Formula & Symmetry & Case & Theory & Remark & Result & experiment \\
\hline
TaNbIn(1 0 0) slab & I4mm, #107 & thickness t = 8.7 Å & N12 & - & theoretical bandgap energy 0.00 eV & - \\
ZrNbSe4 & - & atomically thin sheet & HSE & - & work function φ 5.09 eV & - \\
Ru2CoAl3 & P4/nmm, #129 & neutral antisite Ru on the Al sublattice (8-fold site), supercell size: 24 atoms, reference: pure elements & GAM & doubtful: it includes the strain energy of another functional's geometry & formation energy 2.06 eV & - \\
Pt2S3Se & - & Te substituting for S (site 1 of 3) in a sheet, 5.56% Te & GGA-PBEsol & doubtful & electron affinity 4.42 eV & - \\
TiRh4Zn2Ge & P4/mmm & - & r2SCAN+D3(BJ) & - & density of states within about 0.4 eV of the Fermi energy 0.308 states/eV per atom & - \\
BeCdSSe & P3m1 & neutral S interstitial, 36-atom cell & DD-RSH-CAM & - & theoretical largest spacing between adjacent energy levels near the Fermi level 2.530 eV; theoretical highest occupied to lowest unoccupied eigenvalue gap 2.530 eV & - \\
MgCu2SnSe4 & P-42m, #111 & I dopant on a Se site, doped with 12.5% iodine & GGA-PBEsol & - & density of states within about 0.4 eV of the Fermi energy 0.196 states/eV per atom & - \\
CdZn2STeSe & Cm, #8 & - & Stillinger-Weber (force field) & - & VRH shear modulus G 33.95 GPa; Hill-averaged Young's modulus 87.59 GPa; highest Gamma-point phonon wavenumber of the calculated cell 417.7 cm⁻¹; excess enthalpy over a mechanical mixture of P3m1 CdZn2STe2 and P3m1 CdZn2SSe2 4.752 meV per atom; polycrystalline Poisson's ratio ν (Hill average) 0.290; polycrystalline longitudinal sound velocity 4.673 km s⁻¹ & - \\
AuTeH & P-1, #2 & I dopant on a Te site, 1 of 12 replaced & optB88-vdW & - & density of states within about 0.4 eV of the Fermi energy 0.136 states/eV per atom & - \\
CrFe2Ni9 & P4/mmm, #123 & - & TM & - & density of states within about 0.4 eV of the Fermi energy 0.888 states/eV per atom; spin polarisation near the Fermi level -17.60 %; max. atomic spin moment m_s 2.977 μB & - \\
HgS & P42/mnm & (001) surface, 12.5 Å film & GGA-PBEsol & - & ionization energy 5.66 eV & HgS (phase not stated): ionisation energy = 5.9 eV (photoelectric threshold) \\
EuCa6 & R-3, #148 & - & HSE & - & density of states within about 0.4 eV of the Fermi energy 1.013 states/eV per atom; spin polarisation near the Fermi level 10.68 %; max. atomic spin moment m_s 7.319 μB & - \\
In2Ga2N3As(11-20) slab & R3m, #160 & thickness t = 5.3 Å & PET-OMat-S (machine-learned potential) & - & surface energy σ 0.83 J m⁻² & - \\
Ti2WRu & P4/mmm, #123 & - & r2SCAN-L & - & density of states within about 0.4 eV of the Fermi energy 0.863 states/eV per atom & - \\
SrPb2Te3 & P-3m1 & (10-10) surface, 11.9 Å film & LDA & - & theoretical direct gap E_g,dir 0.639 eV & - \\
Ti2ZrMoC4 & R3m, #160 & - & r2SCAN+D3(BJ) & - & volume 10.7 Å³ per atom & - \\
BaNi2Si & R-3m, #166 & - & MACE-MPA-0 (machine-learned potential) & - & lowest zone-center optical phonon frequency (negative if imaginary) 52.21 cm⁻¹ & - \\
Zr3Nb2N5(1 0 0) slab & C2/m, #12 & thickness t = 13.8 Å & WC & - & density of states within about 0.2 eV of the Fermi energy 0.441 states/eV per atom & - \\
Ti2TaC2N & P-3m1, #164 & neutral antisite N on the C sublattice, supercell size: 24 atoms, reference: pure elements & GGA-PBEsol & - & formation energy -1.52 eV & - \\
ScHf2Rh4Zn(10-10) slab & R-3m, #166 & thickness t = 6.4 Å & HSE12s & - & density of states within about 0.2 eV of the Fermi energy 0.444 states/eV per atom & - \\
B5P2AsSb2 & R3m, #160 & Sn dopant on a Sb site (site 2 of 2), 1 of 6 replaced & mBEEF & doubtful: it includes the strain energy of another functional's geometry & energy of substitution 0.83 eV & - \\
TaWCN & P-6m2, #187 & neutral W vacancy (next to 6 C), 32-atom supercell & r²SCAN & - & mean radial displacement of the defect's first coordination shell (positive outward) 0.097 angstrom; largest host-atom relaxation distance 0.181 angstrom & - \\
CaLa2CoBi & P4/mmm, #123 & neutral native Bi interstitial, 30-atom supercell & rMS-RPBEl & - & density of states within about 0.4 eV of the Fermi energy 0.602 states/eV per atom & - \\
ordered Mg0.75Cd0.125Zn0.125O & C2/m, #12 & neutral O vacancy (site 3 of 4), supercell size: 32 atoms, reference: pure elements & LDA & doubtful: it includes the strain energy of another functional's geometry & formation energy 4.62 eV & - \\